Formula & System & Theory & Remark & Core-level Mo 3d5/2 binding energy (from the Fermi level, calibrated to one measured line) [eV] & Core-level Mo 3d5/2 binding-energy shift (relative to the substrate's own line) [eV] \\
\hline
bare Mo(110) surface & surface Mo atom (bonded to H and 10 Mo, and to 2 C and Ru of the adsorbate; 0.1 Å above the adsorbate-free surface's top heavy atom) beside intact adsorbed (benzene)(1,3-cyclohexadiene)ruthenium, at a coverage of 0.89/nm² & PBEsol ΔSCF on r2SCAN+rVV10 geometries & its lab check passed, but had no case like this; partly dissociated, with a bond stretched by over 18% & 228.04 & 0.15 \\